DFT results

Formula  Case  Functional  Remark  Transition level above valence band (+2/0) [eV]  Transition level below conduction band (+2/0) [eV]
wurtzstannite CZGS  Pm-on-Cu substitution  HSE06  further charges may be stable; 4f levels left out  1.00  0.77